Simulation summary

[at 0 K, the Pockels tensor] triclinic KVMoO6 [P-1, #2]: largest clamped Pockels coefficient r = 0.00 pm/V, largest clamped n³r over the permittivity along the field = 0.00 pm/V, clamped n³r in the best direction = 0.0 pm/V
[at 0 K, r2SCAN+rVV10] tetragonal K3Nb(O2)4 (potassium tetraperoxoniobate) [I-42m, #121]: largest clamped Pockels coefficient r = 2.34 pm/V, largest clamped n³r = 10.4 pm/V, clamped n³r over the permittivity along the field in the best direction = 0.72 pm/V
[at 0 K, r2SCAN] TlVO2F2 [P21]: largest clamped Pockels coefficient r = 170.91 pm/V, largest clamped n³r = 1967.3 pm/V, clamped n³r over the permittivity along the field in the best direction = 35.69 pm/V
[at 0 K, the Pockels tensor] Sr(N3)2 [Fddd]: largest clamped Pockels coefficient r = 0.00 pm/V, largest clamped n³r over the permittivity along the field = 0.00 pm/V, clamped n³r in the best direction = 0.0 pm/V
[at 0 K, the Pockels tensor] SrC2-II [C2/c]: largest clamped Pockels coefficient r = 0.00 pm/V, largest clamped n³r over the permittivity along the field = 0.00 pm/V, clamped n³r in the best direction = 0.0 pm/V
[at 0 K, r2SCAN] PbPO3F [P31]: largest clamped Pockels coefficient r = 2.12 pm/V, clamped n³r in the best direction = 9.3 pm/V, largest clamped n³r over the permittivity along the field = 0.87 pm/V
[at 0 K, r2SCAN] rhombohedral Ag3VO4 (silver orthovanadate) [R3c, #161]: largest clamped Pockels coefficient r = 8.03 pm/V, clamped n³r in the best direction = 108.2 pm/V, largest clamped n³r over the permittivity along the field = 6.30 pm/V
[at 0 K, the Pockels tensor] tetragonal Rb2AlH5 [P4/mmm, #123]: largest clamped Pockels coefficient r = 0.00 pm/V, clamped n³r over the permittivity along the field in the best direction = 0.00 pm/V, largest clamped n³r = 0.00 pm/V